Calculations on magnesium manganese sulfide (MgMn<sub>4</sub>S<sub>6</sub>) (R-3) (biaxial ε<sub>∥</sub> = -3.6%, (0001) plane) with r2SCAN yield a density of states within about 0.4 eV of the Fermi level of 0.454 states/eV per atom, a spin polarisation near the Fermi level of -5.70 % and a largest spin moment on one atom of 3.595 μB.